DFT results

Within r2SCAN+rVV10, a (010)-oriented surface of GaInS3 in Pnnm, #58 is found to have a specific surface energy of 0.1 J/m2. A (001)-oriented surface of rhenium dioxide (ReO2) in Pbcn, #60 was studied in r2SCAN+rVV10, where its specific surface energy equals 2.4 J/m2. A (11-1)-oriented surface of Fe2NbC2 in P-3m1, #164 was studied in r2SCAN, where its specific surface energy equals 1.8 J/m2. Within r2SCAN+rVV10, the (001) surface of Sr2HfS4 in Pbam is found to have a specific surface energy of 0.8 J/m2.